Simulation summary

ωB97X-D3(BJ) predicts that gaseous Cu(P(CH3)3)Cl has an electric dipole moment of 9.49 D.
r2SCAN predicts that an O atom (bonded to 3 In; 3.67 Å from the defect) at an O vacancy with one H 2.5 Å away (charge -1; as H on metal; the missing O was bonded to 3 In; the metals nearest to the vacant site are In at 1.7 Å, In at 2.0 Å, In at 2.5 Å, In at 3.3 Å and In at 4.0 Å) in amorphous In2O3 (remark: not checked against measurements; a learned potential made the glass; it may ionize in a larger cell; metals trap two of the electrons, and in HSE06 such forms are almost never as stable as charge +1; without the cell's charged background, about 0.2 eV higher per unit of positive charge; with the core hole its sign may differ) has an initial-state ΔBE(O 1s) vs. the O mean in the defect-free film of -0.44 eV and an O 1s BE shift (initial state only, same atom, defective minus pristine) of -0.24 eV.
optB88-vdW on rev-vdW-DF2 geometries gives an ordered monolayer of the phosphonic acid C10H6F17O3P (R-PO(OH)2 → RPO3H* + ½ H2, R = 1H,1H,2H,2H-perfluorodecyl) on bare RuAl(110) (3.19 molecules per nm², 2 per cell) (remark: this kind of calculation missed its lab check; r2SCAN+rVV10's magnetism here may be an artefact; such changes were mostly too negative; noisy by about 0.05 eV) a Φ_coated − Φ_uncoated of -0.08 eV.
BEEF-vdW on rescaled rev-vdW-DF2 geometries predicts that H at a subsurface interstitial site of Ir(111) (most stable subsurface site at depths of 2.15 to 4.3 Å, 1.7 H per nm²) has an incorporation energy of H with μ_H = ½ E(H2) (gas-phase molecule, negative if exothermic) of 1.17 eV.